r²SCAN predicts that Mg<sub>5</sub>Pt<sub>3</sub> (space group #12) has a density of 8.36 g/cm^3, a signed distance to the hull of all other phases (positive above) of 42 meV per atom, an energy of cohesion of 3.95 eV/atom and an electronic density of states at the Fermi level N(E<sub>F</sub>) of 0.31 per eV per atom.
r²SCAN gives AgHf<sub>8</sub>Mg<sub>15</sub>O<sub>32</sub> (space group #8) a density of 5.56 g/cm^3, a signed distance to the hull of all other phases (positive above) of 107 meV per atom and an energy of cohesion of 6.16 eV/atom.